Calculated properties

At the HSE06 level, interstitial Cu atom in the vicinity of the a-Al2O3/a-InGaZn4O7 interface (depth of 1.8 Å in amorphous Al2O3 from interface 1, 4 O neighbor(s) in charge state +3, 4 O neighbor(s) in charge state +1) (remark: one site in one model; the glass itself may hold the carrier; not converged with the cell's size; this method missed its lab check; includes rebonding) shows a vertical charge transition level above the VBM of amorphous InGaZn4O7 (charge +3 → +2) of 1.55 eV, an E_rel (q: +3 → +2, after the vertical transition) of 1.32 eV and a ΔQ between the relaxed geometries of charge states +3 and +2 of 5.4 amu^½ Å.

At the HSE06 level, N_O point defect close to the interface of amorphous HfO2 on amorphous InGaZn4O7 (at a depth of 2.8 Å in amorphous HfO2 from interface 2, with 3 Hf and 1 Zn nearest neighbors) (remark: one site in one model; a metastable level; includes a wider rearrangement of the stack; this method missed its lab check; includes rebonding) shows a vertical charge transition level above the VBM of amorphous InGaZn4O7 (charge +3 → +2) of 3.10 eV, an E_rel (q: +3 → +2, after the vertical transition) of 1.56 eV, a vertical charge transition level above the VBM of amorphous InGaZn4O7 (charge +2 → +3) of 0.22 eV, an E_rel (q: +2 → +3, after the vertical transition) of 1.31 eV and a ΔQ between the relaxed geometries of charge states +3 and +2 of 5.7 amu^½ Å.